{"compound": "AcCd", "space_group": "No. 221", "method": "DFT (r2SCAN)", "V/N [Å^3/atom]": 33.8}
{"compound": "BaSrCaMg", "space_group": "No. 99", "method": "DFT (r2SCAN)", "magnitude of e²qQ/h at the Sr site [MHz]": 6.46, "highest ν_NQR(Sr) [MHz]": 1.08, "EFG Vzz (Ca) [×10²¹ V/m²]": 0.10, "η of the EFG at Ca": 0.00, "magnitude of e²qQ/h at the Ca site [MHz]": 0.097, "highest ν_NQR(Ca) [MHz]": 0.021}
{"compound": "Mg3HfNi8", "space_group": "R3m", "method": "DFT (r2SCAN)", "NN Ni–Ni separation [Å]": 2.37, "distance between the nearest magnesium and nickel atoms [Å]": 2.75, "distance between the nearest hafnium and nickel atoms [Å]": 2.78}
{"compound": "BaZrV₂O₈", "space_group": "No. 164", "method": "DFT (r2SCAN)", "Pugh ratio (K/G)": 2.36, "longitudinal sound velocity vL [km s⁻¹]": 5.38, "transverse acoustic velocity [km s⁻¹]": 2.80, "average sound speed v_avg [km s⁻¹]": 3.13, "Debye temperature θD [K]": 365, "minimum phonon thermal conductivity [W/m·K]": 0.93}
{"compound": "BaPt2Si", "space_group": "Pnma", "method": "DFT (r2SCAN)", "mean atoms-in-molecules (AIM) basin volume for Ba [Å³]": 25.3, "mean atoms-in-molecules (AIM) basin volume for Pt [Å³]": 27.5, "mean atoms-in-molecules (AIM) basin volume for Si [Å³]": 10.1}
{"compound": "BaAu₅Ga₂", "space_group": "No. 71", "method": "DFT (r2SCAN)", "plasma frequency [eV]": 4.81, "root mean square (RMS) electron velocity on the Fermi surface [×10⁵ m/s]": 7.13, "resistivity–mean free path product (ρλ) [×10⁻¹⁶ Ω m²]": 16.1, "plasma frequency along the direction where it is lowest [eV]": 3.98, "ħω_p (max) [eV]": 5.22, "ρ0λ along the best axis [×10⁻¹⁶ Ω m²]": 13.8}
{"compound": "C₁₆H₁₀O₁₀Zn₂", "space_group": "No. 2", "method": "r2SCAN+rVV10", "EFG Vzz (Zn) [×10²¹ V/m²]": -2.65, "η of the EFG at Zn": 0.64, "magnitude of e²qQ/h at the Zn site [MHz]": 7.81, "highest ν_NQR(Zn) [MHz]": 2.19}
{"compound": "Hf8Pd3In", "space_group": "P4/mmm", "method": "DFT (r2SCAN)", "second-order elastic constant C11 [GPa]": 216, "second-order elastic constant C12 [GPa]": 78.9, "second-order elastic constant C13 [GPa]": 117, "second-order elastic constant C33 [GPa]": 140, "second-order elastic constant C44 [GPa]": 76.6, "second-order elastic constant C66 [GPa]": 59.2}